Relaxed structures from a DFT study of these cases:
- Mg on Ga's site with added H near the interface of Al2O3 on GaN(0001)
- Mg on Ga's site near the interface of Al2O3 on GaN(0001)

They can include metastable forms and reference structures, such as a clean host or a free molecule. Learned potentials proposed many of the starting structures, and made any amorphous part.

A periodic cell (Al52Ga74H4MgN75O79, charge +2, net moment 1 μB), relaxed in r2SCAN:
285
Lattice="11.4785 0 0 -0.4415 11.47 0 -0.3313 -0.3754 23.6772" pbc="T T T"
N 7.862 5.501 0.042
N 0.794 10.092 0.035
N 8.739 2.463 0.108
N 2.525 4.008 0.073
N 10.952 4.791 0.117
N 6.538 0.176 0.226
N 0.334 1.691 0.186
N 4.749 6.267 0.164
N 1.683 7.067 0.247
N 6.963 8.556 0.151
N 3.905 9.369 0.185
N 10.045 7.837 0.292
N 9.154 10.894 0.282
Ga 5.156 1.488 0.66
Ga 2.157 2.198 0.687
Ga 7.352 3.743 0.663
Ga 4.308 4.473 0.74
Ga 2.542 10.63 0.734
Ga 8.298 0.737 0.838
Ga 10.474 3.015 0.755
Ga 1.223 5.247 0.787
Ga 9.576 6.01 0.793
Ga 6.553 6.754 0.763
Ga 3.481 7.577 0.805
Ga 0.342 8.364 0.825
Ga 5.668 9.832 0.815
Ga 10.966 11.34 0.788
Ga 8.683 9.089 0.875
N 5.184 1.445 2.658
N 2.112 2.206 2.663
N 10.502 2.978 2.714
N 7.395 3.733 2.671
N 4.305 4.494 2.708
N 1.228 5.268 2.735
N 9.613 6.02 2.748
N 6.529 6.791 2.728
N 3.436 7.565 2.748
N 2.538 10.624 2.706
N 10.955 11.378 2.737
N 8.285 0.697 2.771
N 0.355 8.336 2.766
N 8.722 9.094 2.802
N 5.648 9.859 2.756
Ga 3.432 0.937 3.333
Ga 0.355 1.701 3.349
Ga 5.641 3.216 3.323
Ga 6.507 0.187 3.36
Ga 8.729 2.487 3.36
Ga 2.548 3.977 3.351
Ga 10.944 4.753 3.378
Ga 7.843 5.501 3.352
Ga 4.763 6.275 3.35
Ga 1.674 7.046 3.388
Ga 10.061 7.806 3.383
Ga 6.958 8.571 3.398
Ga 3.87 9.358 3.364
Ga 0.796 10.114 3.409
Ga 9.179 10.886 3.388
N 6.509 0.186 5.311
N 3.419 0.945 5.29
N 0.343 1.707 5.305
N 8.735 2.475 5.318
N 5.638 3.23 5.285
N 2.535 3.989 5.312
N 10.939 4.758 5.333
N 7.843 5.521 5.305
N 4.753 6.295 5.306
N 1.661 7.045 5.335
N 10.056 7.812 5.332
N 6.961 8.591 5.342
N 3.863 9.358 5.314
N 9.172 10.886 5.333
N 0.777 10.112 5.357
Ga 5.175 1.456 5.946
Ga 7.399 3.745 5.946
Ga 4.307 4.506 5.922
Ga 6.523 6.801 5.947
Ga 11.372 -0.064 5.999
Ga 8.277 0.689 5.957
Ga 2.098 2.207 5.97
Ga 10.501 2.975 5.973
Ga 1.219 5.268 5.99
Ga 9.602 6.033 5.966
Ga 3.422 7.575 5.954
Ga 0.334 8.32 6.012
Ga 8.741 9.098 5.971
Ga 5.626 9.875 5.96
Ga 2.546 10.64 5.991
N 11.331 -0.022 7.921
N 8.267 0.678 7.905
N 5.177 1.467 7.889
N 2.097 2.202 7.929
N 10.505 2.977 7.929
N 7.408 3.742 7.892
N 4.311 4.515 7.864
N 9.589 6.015 7.911
N 6.537 6.813 7.889
N 3.421 7.575 7.901
N 0.326 8.243 7.937
N 8.765 9.09 7.918
N 5.64 9.877 7.905
N 2.598 10.653 7.909
N 1.22 5.247 7.957
Ga 8.734 2.453 8.537
Ga 5.637 3.237 8.504
Ga 2.576 3.972 8.547
Ga 4.766 6.301 8.491
Ga 6.986 8.609 8.518
Ga 3.863 9.367 8.543
Ga 6.499 0.202 8.556
Ga 3.431 0.922 8.586
Ga 0.337 1.685 8.609
Ga 10.904 4.759 8.581
Ga 7.839 5.522 8.56
Ga 1.669 7.049 8.583
Ga 10.073 7.774 8.591
Mg 0.772 10.1 8.61
Ga 9.181 10.888 8.562
N 5.627 3.254 10.424
N 4.779 6.32 10.407
N 6.995 8.662 10.444
N 6.473 0.249 10.5
N 3.391 0.919 10.545
N 8.734 2.45 10.47
N 2.603 3.972 10.501
N 7.811 5.528 10.516
N 10.067 7.742 10.547
N 3.849 9.371 10.487
N 9.199 10.884 10.514
N 0.342 1.658 10.609
N 10.874 4.749 10.55
N 1.697 7.022 10.569
N 0.798 9.997 10.809
Ga 1.224 5.207 11.014
Ga 10.461 2.945 11.143
Ga 7.384 3.719 11.053
Ga 4.375 4.558 11.075
Ga 6.508 6.864 11.072
Ga 3.487 7.582 11.103
Ga 8.776 9.106 11.104
Ga 5.638 9.916 11.06
Ga 8.259 0.677 11.178
Ga 5.136 1.53 11.178
Ga 2.124 2.216 11.211
Ga -0.125 -0.126 11.265
Ga 9.525 6.013 11.288
Ga 0.322 8.18 11.317
Ga 2.576 10.619 11.27
H 8.318 0.597 12.708
O 1.101 5.016 12.84
O 6.603 7.374 12.828
O 4.776 1.962 12.941
O 7.315 3.363 12.868
O 4.786 4.785 12.903
O 3.895 7.5 12.895
O 9.106 8.949 12.926
O 5.373 9.975 12.875
O 1.833 2.445 13.04
O -0.184 10.709 13.028
O 10.385 2.997 13.069
O 9.047 6.122 13.142
O 2.61 10.84 13.137
O 0.232 7.826 13.204
Al 5.605 3.32 13.747
Al 8.154 7.661 13.667
Al 0.499 3.576 13.795
Al 5.323 8.355 13.814
Al 8.72 2.902 13.887
Al 4.039 6.053 13.927
Al 4.228 10.856 13.946
Al 0.851 6.347 13.968
Al 10.578 9.135 14.127
Al 1.193 11.16 14.349
Al 2.851 2.414 14.521
O 8.639 1.326 14.739
O -0.284 5.205 14.833
O 2.445 6.181 14.766
O 6.986 8.608 14.848
Al 9.35 5.724 14.929
O 5.516 0.488 15.007
O 4.117 3.622 14.988
O 4.296 9.404 14.983
O 0.383 0.782 15.095
O 5.105 6.843 15.059
O 9.674 7.625 15.108
O 6.647 2.983 15.223
O 8.978 4.006 15.187
O 0.709 9.635 15.227
O 9.451 10.245 15.193
O 3.005 0.769 15.257
Al 10.123 0.505 15.366
O 1.359 3.137 15.353
Al 7.014 1.179 15.59
O 7.547 5.943 15.649
Al 7.969 9.637 15.938
Al 6.515 7.312 16.135
Al 7.463 4.221 16.291
Al 4.49 0.849 16.51
Al 2.433 6.502 16.51
O 7.26 11.095 16.545
Al 0.634 1.979 16.624
Al -0.144 5.072 16.64
Al 4.344 3.978 16.722
Al 4.087 9.16 16.673
O 10.341 1.45 16.825
O 2.599 8.227 16.833
O 0.745 6.53 16.861
Al 0.981 9.089 16.89
O 9.739 5.821 16.958
Al 9.628 7.605 17.042
O 7.979 8.272 17.081
O 6.147 1.439 17.205
O 3.82 2.384 17.279
O 5.923 4.539 17.361
O 3.224 5.22 17.421
O 5.337 8.048 17.354
O 10.766 8.913 17.43
O 0.01 3.562 17.511
O 3.978 10.758 17.459
O 8.505 3.818 17.774
Al 9.564 2.457 18.021
Al 7.149 0.365 18.073
O 1.515 1.381 18.09
O 1.556 9.852 18.47
O 8.501 1.184 18.746
Al 9.062 5.355 18.698
Al 3.31 2.327 18.968
O 9.7 7.22 18.996
Al 5.074 7.678 19.069
Al 10.275 9.319 19.113
Al 1.534 -0.019 19.194
Al 5.893 4.643 19.189
O 5.908 10.796 19.247
O -0.628 11.03 19.305
Al 0.311 3.47 19.387
O 2.138 3.672 19.36
Al 2.923 5.324 19.374
O 4.647 6.012 19.43
O 1.667 6.646 19.447
O 3.748 8.815 19.426
O 8.684 10.125 19.364
Al 4.094 10.658 19.36
O 10.565 2.199 19.497
O 10.706 4.96 19.459
O 3.395 0.61 19.598
Al 1.942 8.449 19.65
Al 9.864 0.506 19.68
O 4.815 3.274 19.667
O 7.533 5.211 19.703
Al -0.198 6.671 19.82
O 6.502 8.095 19.941
Al 7.113 9.691 19.867
O 0.11 8.509 20.08
O 1.581 -0.278 21.134
O 0.532 3.618 21.314
O 3.037 5.144 21.303
O 3.98 10.627 21.325
O 9.324 0.636 21.414
O 6.726 2.078 21.35
Al 5.238 2.942 21.539
O 5.805 4.771 21.538
O 2.037 8.649 21.472
O 3.41 2.289 21.554
O 8.957 3.86 21.58
Al 7.6 5.134 21.635
O 10.786 6.324 21.561
O 7.237 9.763 21.64
Al 3.165 0.461 21.662
O 8.021 6.921 21.73
O 4.83 7.646 21.747
O 10.026 9.267 21.747
Al 0.473 9.595 21.754
Al 8.345 2.135 21.889
Al 2.233 3.644 21.851
Al 10.604 4.523 21.901
Al 6.631 8.071 21.88
Al 4.477 5.899 21.969
Al 3.664 9.007 22
Al 9.628 7.531 22.138
Al 8.762 10.482 22.134
H -0.019 1.293 22.841
H 6.241 -0.228 22.881
H 1.348 6.72 22.904
N 3.091 0.513 23.649
N 5.26 2.868 23.652

A periodic cell (Al52Ga74H4MgN75O79, charge +3), relaxed in r2SCAN:
285
Lattice="11.4785 0 0 -0.4415 11.47 0 -0.3313 -0.3754 23.6772" pbc="T T T"
N 5.593 3.235 0.005
N 0.792 10.086 0.037
N 8.734 2.459 0.114
N 2.525 4.003 0.069
N 10.947 4.786 0.11
N 7.858 5.496 0.061
N 6.536 0.169 0.23
N 0.332 1.686 0.183
N 4.748 6.261 0.176
N 1.681 7.061 0.247
N 6.961 8.549 0.158
N 3.903 9.363 0.184
N 10.04 7.832 0.298
N 9.15 10.89 0.285
Ga 5.151 1.475 0.661
Ga 2.155 2.194 0.681
Ga 10.474 3.012 0.75
Ga 7.35 3.735 0.668
Ga 4.302 4.466 0.741
Ga 2.539 10.624 0.729
Ga 8.295 0.73 0.84
Ga 1.219 5.241 0.778
Ga 9.579 6.004 0.791
Ga 6.55 6.748 0.77
Ga 3.476 7.574 0.804
Ga 0.34 8.358 0.821
Ga 5.664 9.825 0.814
Ga 10.965 11.335 0.783
Ga 8.681 9.085 0.876
N 5.184 1.443 2.664
N 2.11 2.205 2.661
N 10.5 2.976 2.713
N 7.395 3.732 2.682
N 4.304 4.491 2.715
N 1.225 5.264 2.731
N 6.528 6.79 2.739
N 3.435 7.563 2.749
N 2.537 10.623 2.704
N 10.953 11.376 2.735
N 8.284 0.696 2.776
N 9.611 6.017 2.752
N 0.352 8.333 2.764
N 8.72 9.094 2.806
N 5.647 9.857 2.76
Ga 3.429 0.937 3.329
Ga 0.356 1.698 3.345
Ga 5.64 3.213 3.324
Ga 6.508 0.184 3.36
Ga 8.734 2.484 3.362
Ga 2.544 3.974 3.35
Ga 10.946 4.749 3.378
Ga 7.845 5.499 3.355
Ga 4.759 6.273 3.351
Ga 1.671 7.042 3.381
Ga 10.06 7.804 3.379
Ga 6.958 8.57 3.399
Ga 3.868 9.356 3.359
Ga 0.795 10.111 3.401
Ga 9.181 10.884 3.385
N 6.511 0.184 5.315
N 3.42 0.946 5.286
N 0.344 1.705 5.302
N 8.737 2.474 5.323
N 5.64 3.228 5.291
N 2.535 3.987 5.312
N 10.938 4.755 5.335
N 7.843 5.519 5.311
N 4.753 6.292 5.308
N 1.661 7.041 5.329
N 10.051 7.809 5.329
N 6.961 8.59 5.346
N 3.865 9.355 5.31
N 0.777 10.11 5.349
N 9.172 10.883 5.334
Ga 5.175 1.451 5.941
Ga 7.402 3.741 5.947
Ga 4.305 4.503 5.922
Ga 6.522 6.797 5.947
Ga 3.421 7.572 5.948
Ga 11.375 -0.066 5.992
Ga 8.282 0.685 5.954
Ga 2.098 2.205 5.97
Ga 10.507 2.97 5.976
Ga 1.22 5.266 5.989
Ga 9.606 6.03 5.966
Ga 0.334 8.316 5.996
Ga 8.742 9.096 5.968
Ga 5.625 9.871 5.953
Ga 2.547 10.639 5.976
N 11.341 -0.03 7.911
N 8.281 0.672 7.91
N 5.188 1.465 7.888
N 2.1 2.198 7.929
N 10.514 2.967 7.936
N 7.417 3.738 7.897
N 4.315 4.512 7.864
N 9.593 6.008 7.913
N 6.54 6.81 7.89
N 3.426 7.572 7.894
N 0.327 8.225 7.91
N 8.77 9.088 7.924
N 5.648 9.875 7.902
N 2.616 10.655 7.884
N 1.224 5.243 7.954
Ga 6.509 0.196 8.541
Ga 8.744 2.45 8.534
Ga 5.64 3.237 8.502
Ga 4.767 6.299 8.49
Ga 6.988 8.604 8.518
Ga 3.863 9.366 8.537
Ga 3.435 0.918 8.582
Ga 0.348 1.667 8.631
Ga 2.578 3.968 8.551
Ga 10.91 4.753 8.586
Ga 7.844 5.522 8.564
Ga 1.673 7.049 8.579
Ga 10.082 7.769 8.591
Mg 0.792 10.081 8.617
Ga 9.202 10.883 8.566
N 5.636 3.256 10.42
N 4.787 6.319 10.406
N 6.997 8.664 10.443
N 6.497 0.248 10.493
N 3.405 0.919 10.535
N 8.747 2.443 10.477
N 2.608 3.971 10.503
N 7.818 5.53 10.517
N 10.076 7.74 10.543
N 3.86 9.373 10.472
N 9.232 10.88 10.528
N 0.354 1.632 10.624
N 10.879 4.74 10.55
N 1.704 7.022 10.556
N 0.813 9.993 10.677
Ga 1.225 5.214 11.017
Ga 8.284 0.669 11.144
Ga 7.392 3.723 11.054
Ga 4.377 4.556 11.08
Ga 6.514 6.863 11.084
Ga 3.486 7.589 11.096
Ga 8.782 9.102 11.108
Ga 5.633 9.919 11.066
Ga 5.146 1.522 11.164
Ga 2.129 2.209 11.222
Ga 10.485 2.928 11.157
Ga 2.53 10.605 11.242
Ga 9.539 6.016 11.298
Ga 0.345 8.237 11.294
Ga -0.494 11.271 11.331
H 8.344 0.547 12.699
O 1.106 5.038 12.838
O 6.608 7.397 12.83
O 4.819 1.935 12.926
O 7.328 3.361 12.86
O 4.793 4.782 12.905
O 3.905 7.511 12.882
O 9.094 8.966 12.924
O 5.353 10.004 12.872
O 1.839 2.46 13.048
O 10.397 3.011 13.076
O 9.044 6.125 13.138
O -0.26 10.751 13.133
O 2.572 10.841 13.11
O 0.229 7.849 13.18
Al 5.611 3.307 13.747
Al 8.163 7.674 13.684
Al 0.507 3.607 13.803
Al 5.317 8.388 13.817
Al 8.729 2.918 13.893
Al 4.048 6.069 13.916
Al 4.181 10.896 13.942
Al 0.853 6.382 13.959
Al 10.586 9.2 14.107
Al 1.154 11.145 14.348
Al 2.831 2.406 14.545
O 8.657 1.304 14.682
O -0.276 5.226 14.83
O 2.453 6.193 14.754
Al 9.355 5.734 14.928
O 6.979 8.628 14.852
O 5.538 0.487 14.999
O 4.13 3.593 14.98
O 4.277 9.427 14.973
O 5.104 6.862 15.053
O 9.649 7.628 15.101
O 3.048 0.748 15.223
O 0.433 0.78 15.216
O 6.681 2.976 15.207
O 8.988 4.016 15.194
O 0.714 9.611 15.235
O 9.449 10.251 15.225
Al 10.156 0.51 15.365
O 1.359 3.153 15.36
Al 7.032 1.172 15.582
O 7.546 5.951 15.65
Al 7.964 9.65 15.949
Al 6.513 7.324 16.133
Al 7.463 4.231 16.284
Al 4.504 0.852 16.497
Al 2.446 6.514 16.498
Al -0.127 5.103 16.639
O 7.261 11.113 16.551
Al 0.619 2.009 16.652
Al 4.329 3.972 16.713
Al 4.089 9.175 16.665
O 10.296 1.518 16.804
O 0.749 6.58 16.832
O 2.618 8.229 16.846
Al 0.975 9.051 16.889
O 9.749 5.83 16.966
Al 9.616 7.614 17.031
O 7.969 8.281 17.088
O 6.149 1.457 17.195
O 3.803 2.377 17.264
O 5.911 4.536 17.339
O 3.209 5.215 17.413
O 5.336 8.06 17.352
O 10.756 8.908 17.438
O 0.05 3.606 17.524
O 3.985 10.768 17.462
O 8.488 3.838 17.778
Al 9.511 2.459 18.04
Al 7.128 0.372 18.075
O 1.511 1.418 18.137
O 1.55 9.847 18.47
Al 9.056 5.369 18.703
O 8.475 1.182 18.77
Al 3.263 2.312 18.941
O 9.687 7.216 19.012
Al 5.07 7.679 19.063
Al 10.269 9.321 19.113
Al 1.528 -0.025 19.2
Al 5.882 4.64 19.158
O 5.902 10.796 19.253
O -0.635 11.037 19.296
Al 0.304 3.47 19.386
O 2.138 3.679 19.387
Al 2.917 5.329 19.372
O 4.643 6.01 19.421
O 1.652 6.644 19.443
O 3.746 8.813 19.441
O 8.681 10.128 19.383
Al 4.089 10.655 19.36
O 10.545 2.207 19.488
O 10.685 4.955 19.495
O 3.389 0.607 19.606
Al 1.937 8.448 19.649
Al 9.856 0.506 19.684
O 4.81 3.269 19.651
O 7.513 5.209 19.703
Al -0.208 6.675 19.831
O 6.496 8.093 19.945
Al 7.106 9.69 19.87
O 0.102 8.514 20.087
O 1.574 -0.283 21.138
O 0.524 3.601 21.319
O 3.032 5.151 21.308
O 3.979 10.625 21.331
O 9.321 0.636 21.422
O 6.712 2.066 21.369
Al 5.223 2.94 21.498
O 2.032 8.641 21.475
O 3.419 2.289 21.567
O 8.941 3.854 21.584
O 5.795 4.757 21.559
Al 7.588 5.125 21.618
O 10.787 6.328 21.576
O 7.229 9.756 21.647
Al 3.164 0.457 21.656
O 8.013 6.907 21.74
Al 2.23 3.642 21.835
O 4.829 7.637 21.757
O 10.02 9.261 21.759
Al 0.469 9.587 21.752
Al 8.34 2.129 21.891
Al 10.597 4.521 21.88
Al 6.626 8.063 21.876
Al 4.473 5.893 21.977
Al 3.661 9.001 21.992
Al 9.622 7.527 22.141
Al 8.757 10.476 22.133
H -0.019 1.29 22.838
H 6.239 -0.236 22.885
H 1.347 6.717 22.903
N 3.089 0.509 23.651

A periodic cell (Al52Ga74H4MgN75O79, charge -1), relaxed in r2SCAN:
285
Lattice="11.4785 0 0 -0.4415 11.47 0 -0.3313 -0.3754 23.6772" pbc="T T T"
N 7.863 5.5 0.033
N 0.794 10.09 0.029
N 8.741 2.459 0.104
N 2.527 4.008 0.077
N 10.955 4.788 0.117
N 6.964 8.556 0.144
N 6.541 0.175 0.223
N 0.337 1.69 0.183
N 4.75 6.266 0.164
N 1.686 7.064 0.245
N 3.907 9.368 0.185
N 10.047 7.835 0.285
N 9.156 10.89 0.279
Ga 5.161 1.486 0.673
Ga 2.159 2.196 0.701
Ga 7.357 3.74 0.675
Ga 2.545 10.629 0.745
Ga 8.301 0.735 0.849
Ga 10.476 3.011 0.768
Ga 4.313 4.471 0.753
Ga 1.225 5.245 0.801
Ga 9.579 6.006 0.803
Ga 6.557 6.752 0.773
Ga 3.483 7.575 0.817
Ga 0.344 8.36 0.833
Ga 5.672 9.831 0.826
Ga 10.968 11.339 0.798
Ga 8.686 9.084 0.884
N 5.188 1.446 2.655
N 2.114 2.206 2.663
N 10.503 2.977 2.714
N 7.397 3.732 2.669
N 4.309 4.493 2.709
N 1.229 5.265 2.737
N 9.614 6.017 2.746
N 6.532 6.79 2.727
N 3.44 7.564 2.747
N 2.541 10.625 2.702
N 10.956 11.377 2.734
N 8.288 0.696 2.771
N 0.357 8.334 2.762
N 8.724 9.093 2.799
N 5.652 9.858 2.756
Ga 3.433 0.94 3.342
Ga 5.642 3.218 3.336
Ga 6.509 0.188 3.37
Ga 0.356 1.701 3.358
Ga 8.729 2.487 3.373
Ga 2.55 3.978 3.363
Ga 10.944 4.753 3.39
Ga 7.843 5.502 3.363
Ga 4.764 6.276 3.362
Ga 1.676 7.047 3.395
Ga 10.061 7.807 3.391
Ga 6.959 8.572 3.409
Ga 3.871 9.359 3.372
Ga 0.797 10.115 3.416
Ga 9.18 10.886 3.398
N 6.516 0.183 5.314
N 3.428 0.944 5.287
N 0.35 1.703 5.303
N 8.742 2.471 5.324
N 5.646 3.226 5.29
N 2.543 3.984 5.316
N 10.945 4.753 5.338
N 7.85 5.516 5.309
N 4.762 6.29 5.309
N 1.671 7.038 5.33
N 10.059 7.807 5.328
N 6.969 8.587 5.345
N 3.874 9.352 5.31
N 0.785 10.107 5.349
N 9.179 10.881 5.333
Ga 4.316 4.5 5.93
Ga 11.384 -0.074 6.006
Ga 8.289 0.68 5.967
Ga 5.184 1.448 5.954
Ga 2.105 2.198 5.976
Ga 10.513 2.965 5.984
Ga 7.409 3.738 5.955
Ga 1.229 5.262 5.994
Ga 9.613 6.028 5.972
Ga 6.533 6.796 5.954
Ga 3.432 7.57 5.955
Ga 0.345 8.312 6.006
Ga 8.752 9.094 5.978
Ga 5.634 9.868 5.965
Ga 2.557 10.633 5.988
N 11.344 -0.033 7.915
N 8.276 0.676 7.914
N 5.184 1.467 7.895
N 2.1 2.196 7.933
N 10.513 2.972 7.94
N 7.414 3.741 7.901
N 4.316 4.512 7.872
N 9.594 6.014 7.917
N 6.542 6.812 7.896
N 3.43 7.572 7.901
N 0.331 8.23 7.913
N 8.772 9.091 7.924
N 5.652 9.875 7.907
N 2.616 10.653 7.891
N 1.227 5.24 7.96
Ga 8.739 2.452 8.536
Ga 5.638 3.237 8.506
Ga 2.574 3.966 8.543
Ga 4.766 6.304 8.488
Ga 6.992 8.617 8.514
Ga 3.864 9.377 8.533
Ga 6.505 0.204 8.551
Ga 3.43 0.917 8.576
Ga 0.339 1.665 8.616
Ga 10.906 4.757 8.574
Ga 7.841 5.525 8.557
Ga 1.667 7.054 8.567
Ga 10.083 7.783 8.578
Mg 0.79 10.087 8.606
Ga 9.202 10.894 8.569
N 5.634 3.255 10.435
N 4.784 6.32 10.413
N 6.996 8.662 10.449
N 6.488 0.249 10.503
N 3.402 0.922 10.545
N 8.74 2.454 10.478
N 2.603 3.97 10.509
N 7.815 5.531 10.522
N 10.073 7.749 10.543
N 3.86 9.375 10.485
N 9.219 10.89 10.527
N 0.347 1.637 10.628
N 10.877 4.744 10.555
N 1.7 7.022 10.564
N 0.808 10.008 10.669
Ga 7.395 3.718 11.05
Ga 1.227 5.215 10.998
Ga 10.479 2.925 11.131
Ga 4.377 4.557 11.065
Ga 6.514 6.869 11.065
Ga 3.487 7.589 11.079
Ga 8.785 9.111 11.082
Ga 5.636 9.92 11.05
Ga 8.284 0.666 11.17
Ga 5.145 1.518 11.166
Ga 2.123 2.206 11.201
Ga 2.526 10.604 11.219
Ga 9.539 6.022 11.265
Ga 0.35 8.25 11.256
Ga -0.497 11.258 11.305
H 8.305 0.635 12.707
O 1.1 5.033 12.838
O 6.587 7.379 12.836
O 4.808 1.936 12.948
O 7.32 3.381 12.881
O 4.766 4.778 12.916
O 3.882 7.505 12.889
O 9.076 8.974 12.925
O 5.355 9.988 12.876
O 1.837 2.459 13.053
O 10.394 3.005 13.082
O 9.032 6.134 13.135
O -0.279 10.752 13.143
O 2.571 10.86 13.122
O 0.217 7.864 13.187
Al 5.605 3.315 13.738
Al 8.147 7.679 13.654
Al 0.507 3.592 13.782
Al 5.3 8.372 13.798
Al 8.732 2.902 13.88
Al 4.02 6.065 13.916
Al 0.831 6.384 13.933
Al 4.189 10.881 13.926
Al 10.572 9.221 14.063
Al 1.134 11.162 14.313
Al 2.831 2.422 14.54
O 8.647 1.333 14.759
O -0.3 5.246 14.827
O 2.42 6.204 14.765
Al 9.333 5.736 14.907
O 6.966 8.615 14.857
O 5.52 0.467 15.017
O 4.112 3.613 15.002
O 4.259 9.412 14.971
O 5.08 6.848 15.064
O 9.637 7.622 15.11
O 0.417 0.805 15.189
O 6.638 2.98 15.233
O 8.974 4.014 15.187
O 0.723 9.652 15.248
O 9.441 10.243 15.237
O 3.02 0.786 15.262
Al 10.145 0.502 15.363
O 1.342 3.173 15.369
Al 7.012 1.176 15.588
O 7.526 5.936 15.663
Al 7.955 9.637 15.947
Al 6.497 7.314 16.123
Al 7.46 4.218 16.292
Al 4.481 0.849 16.499
Al 2.414 6.492 16.512
Al 0.618 1.976 16.638
Al -0.165 5.053 16.624
O 7.237 11.089 16.558
Al 4.346 3.971 16.729
Al 4.067 9.158 16.657
O 10.316 1.428 16.85
O 0.748 6.469 16.929
O 2.579 8.219 16.853
Al 0.981 9.126 16.897
O 9.729 5.825 16.972
Al 9.62 7.611 17.014
O 7.968 8.272 17.092
O 6.137 1.443 17.208
O 3.813 2.382 17.296
O 5.324 8.055 17.348
O 5.922 4.527 17.378
O 3.236 5.224 17.421
O 10.776 8.895 17.441
O -0.035 3.547 17.515
O 3.969 10.754 17.457
O 8.498 3.818 17.779
Al 9.557 2.459 18.028
Al 7.137 0.37 18.076
O 1.494 1.403 18.13
O 1.559 9.868 18.484
Al 9.06 5.362 18.698
O 8.483 1.189 18.761
Al 3.303 2.331 18.983
O 9.697 7.23 19.014
Al 5.069 7.68 19.062
Al 10.262 9.295 19.121
Al 1.523 -0.012 19.214
Al 5.893 4.643 19.204
O 2.129 3.686 19.346
O 8.673 10.122 19.347
O 5.898 10.797 19.251
O -0.637 11.016 19.314
Al 0.305 3.465 19.387
Al 2.926 5.326 19.373
O 4.647 6.016 19.427
O 3.744 8.815 19.423
Al 4.082 10.656 19.355
O 10.554 2.195 19.511
O 10.704 4.96 19.459
O 1.677 6.648 19.47
O 3.393 0.61 19.6
Al 9.853 0.498 19.676
O 4.808 3.278 19.679
O 7.535 5.213 19.708
Al 1.942 8.451 19.653
Al -0.193 6.668 19.815
O 6.496 8.095 19.935
Al 7.106 9.689 19.862
O 0.116 8.506 20.081
O 1.576 -0.273 21.139
O 6.731 2.089 21.339
O 0.535 3.621 21.311
O 3.044 5.137 21.302
O 3.975 10.625 21.322
O 9.316 0.628 21.409
O 3.399 2.289 21.546
O 5.806 4.777 21.53
O 2.04 8.659 21.471
Al 5.24 2.944 21.561
O 8.961 3.859 21.577
O 10.788 6.322 21.558
O 7.236 9.761 21.631
Al 3.163 0.461 21.679
Al 7.603 5.134 21.654
O 8.022 6.924 21.722
O 4.827 7.646 21.74
O 10.02 9.265 21.731
Al 0.473 9.596 21.764
Al 8.346 2.134 21.896
Al 2.232 3.646 21.87
Al 10.607 4.521 21.913
Al 6.63 8.071 21.888
Al 4.477 5.899 21.982
Al 3.665 9.008 22.013
Al 9.63 7.527 22.14
Al 8.76 10.479 22.142
H -0.015 1.293 22.839
H 6.245 -0.229 22.88
H 1.35 6.715 22.902
N 3.093 0.513 23.647
N 5.26 2.868 23.643
